Computed values

* Pd2VO6 (P4_2/mnm): r²SCAN formation energy from the elements -1.2 eV/atom
* Cr2CoRh9 (P4/mmm): r²SCAN formation energy from the elements -0.1 eV/atom